tetragonal Ba2CdWO6 [No. 87], pressurized to 6 GPa; DFT (PBEsol); mean atomic volume 13.8 Å³/atom